[TASK] V_O defect in the interface region of a-SiO2 on a-InGaZnO4, interface model 2, 3.2 Å into the amorphous InGaZnO4 from interface 1 (remark: one site in one model; the glass itself may hold the carrier; a nearby site is lower; a lower state of another sort isn't counted; a lower structure may be missing; the same calculation in HSE06 missed its lab check): (+2/0) charge transition level above the a-InGaZnO4 VBM = 1.52 eV